crystal & space group & case & theory & remark & result \\
\hline
Y6Al2N & Fm-3m & neutral Al vacancy, 36-atom cell & HISS & - & density of states within about 0.4 eV of the Fermi level 0.714 states/eV per atom \\
HfTa2N & P4/nmm & (100) surface, 4.9 Å film & PET-OMAD-S (machine-learned potential) & - & surface energy 2.6 J/m2 \\
tetragonal La2Y4Sn3O2 & #139 & - & r2SCAN & - & energy of formation -1.8 eV/atom \\
(010)-oriented monoclinic Cs2PbSbH surface & #11 & 13.9 Å thick film & PBEsol & - & electron affinity 2.7 eV \\
monoclinic La2RhPdGe4 & #6 & neutral La vacancy (V_La) (next to 10 Ge, 4 Pd and 1 Rh), 32-atom simulation cell, with respect to the elemental phases & r2SCAN & - & defect formation energy 4.8 eV \\
3C-carborundum & #216 & vanadium substituting for Si, substituted fraction x = 1/27 & r2SCAN & - & lattice constant a 4.366 Å; mean distance from the doped site to its 4 nearest neighbours 1.961 Å; change in volume per atom 0.664 % \\
Ti2PdNi2 & P4/mbm & (100) surface, 10.1 Å film & TM & doubtful: it includes the strain energy of another functional's geometry & surface energy 2.7 J/m2 \\
ZnCP2 & I-42d & - & HSE06 & - & volume 25 Å³/atom \\
(001)-oriented orthorhombic Sc2InN surface & #63 & 6.7 Å thick film & HSE12 & - & calculated band gap 0.0 eV \\
cubic ordered RbMg0.5Cd0.5F3 & #225 & neutral interstitial F (F_i), simulation box of 30 atoms & DD-RSH-CAM & - & calculated gap between filled and empty levels 8.205 eV; net spin moment of the cell 1 μB; largest spin moment on one atom 0.559 μB \\
(010)-oriented monoclinic Ba3NF3 surface & #11 & 6.0 Å thick film & HSE06 & - & calculated band gap 1.9 eV \\
(110)-oriented orthorhombic Zr3NbN3 surface & #63 & 12.6 Å thick film & HSE06 & - & calculated band gap 0.0 eV \\
orthorhombic TiNbIr2Co2 & #38 & - & SOGGA & - & density of states within about 0.4 eV of the Fermi level 0.734 states/eV per atom \\
(110)-oriented tetragonal Ta2NbWC4 surface & #99 & 6.6 Å thick film & r2SCAN & - & surface energy 1.6 J/m2 \\
BiAs5Sb2Se4Te8 & Pm & - & MGGAC & - & hole mass (harmonic mean over directions) 0.272 m_e \\
(100)-oriented tetragonal Zr2AuAl2 surface & #127 & 16.4 Å thick film & r2SCAN & - & work function 3.8 eV \\